First-principles data

HSE06 ΔSCF on r2SCAN+rVV10 geometries run on bare bixbyite In2O3(111), surface O atom (bonded to 3 In, and to Si of the adsorbate; 0.2 Å above the adsorbate-free surface's top heavy atom) beside reacted SiMe3Cl (split into C3H9Si (on O) and Cl (on In)), coverage 0.56 per nm² (remark: its lab check passed, but had no case like this; other products may be lower) finished: oxygen 1s ionisation energy referred to the adsorbate-free surface's vacuum level after calibration against a single measured line = 535.84 eV, binding energy offset of the oxygen 1s photoemission peak from the substrate's own peak = 0.94 eV